DFT results

Compound, Symmetry, Theory, Stiffness matrix element C11 [GPa], Stiffness matrix element C12 [GPa], Stiffness matrix element C13 [GPa], Stiffness matrix element C33 [GPa], Stiffness matrix element C44 [GPa]
La2YSc3O9, P3m1, MACE-MPA-0 (machine-learned potential), 174.9, 153.9, 101.3, 160.2, 72.33